InGaZnO4 (amorphous, low density, 4.75 g/cm³), Zn atom (neighbours O at 1.85, 1.86 and 2.00 Å; nearest metal Ga at 3.13 Å; 4.3 Å from the defect) at interstitial H (charge 0; as H on metal; nearest metals In at 1.8 Å, Ga at 3.0 Å, Ga at 3.6 Å, Zn at 3.6 Å and Zn at 4.3 Å) | LAK on r2SCAN geometries (remark: a learned potential made the glass; the structure isn't a minimum in HSE06; the isotropic part lacks core polarization; this form is never the stable one in HSE06) | isotropic ⁶⁷Zn hyperfine coupling: -14.4 MHz | principal ⁶⁷Zn hyperfine value (smallest in size): -10.7 MHz | principal ⁶⁷Zn hyperfine value (middle in size): -13.3 MHz | principal ⁶⁷Zn hyperfine value (largest in size): -19.3 MHz
amorphous indium gallium zinc oxide with an atomic ratio of In:Ga:Zn = 3:2:1, Zn atom (neighbours O at 2.03, 2.04, 2.11, 2.20 and 2.35 Å; H at 1.77 Å; nearest metal Zn at 2.84 Å; 1.77 Å from the defect) at an O vacancy holding one H (charge 0; as H on metal; the missing O was bonded to 1 In, 2 Ga and 1 Zn; nearest metals In at 1.8 Å, Ga at 2.0 Å, Zn at 2.2 Å, Ga at 2.5 Å and Ga at 3.5 Å) | HSE06 on r2SCAN geometries (remark: not checked against measurements; a learned potential made the glass; it may ionize in a larger cell; the isotropic part lacks core polarization; this form is never the stable one in HSE06) | isotropic ⁶⁷Zn hyperfine coupling: 86.3 MHz | principal ⁶⁷Zn hyperfine value (smallest in size): 79.8 MHz | principal ⁶⁷Zn hyperfine value (middle in size): 81.0 MHz | principal ⁶⁷Zn hyperfine value (largest in size): 98.1 MHz
amorphous indium gallium zinc oxide with an atomic ratio of In:Ga:Zn = 2:1:2, Zn atom (neighbours O at 1.93, 1.98 and 1.98 Å; nearest metal Ga at 2.85 Å; 1.85 Å from the defect) with the most spin in its sphere at an O vacancy (charge +1; the missing O was bonded to 1 In, 1 Ga and 1 Zn; nearest metals Zn at 1.8 Å, In at 1.9 Å, Ga at 2.4 Å, Zn at 3.0 Å and In at 3.3 Å) | HSE06 on r2SCAN geometries (remark: not checked against measurements; a learned potential made the glass; the isotropic part lacks core polarization; this form is never the stable one in HSE06) | isotropic ⁶⁷Zn hyperfine coupling: 277 MHz | principal ⁶⁷Zn hyperfine value (smallest in size): 267 MHz | principal ⁶⁷Zn hyperfine value (middle in size): 269 MHz | principal ⁶⁷Zn hyperfine value (largest in size): 296 MHz
amorphous indium gallium zinc oxide with an atomic ratio of In:Ga:Zn = 1:3:2, Zn atom (neighbours O at 1.92, 1.93, 1.96 and 2.08 Å; nearest metal Zn at 2.78 Å; 3.02 Å from the defect) at interstitial H (charge 0; as H on metal; nearest metals In at 2.2 Å, Ga at 2.7 Å, Ga at 2.9 Å, Zn at 3.0 Å and Zn at 3.0 Å) | LAK on r2SCAN geometries (remark: a learned potential made the glass; the isotropic part lacks core polarization; this form is never the stable one in HSE06) | isotropic ⁶⁷Zn hyperfine coupling: -5.2 MHz | principal ⁶⁷Zn hyperfine value (smallest in size): -5.0 MHz | principal ⁶⁷Zn hyperfine value (middle in size): -5.3 MHz | principal ⁶⁷Zn hyperfine value (largest in size): -5.4 MHz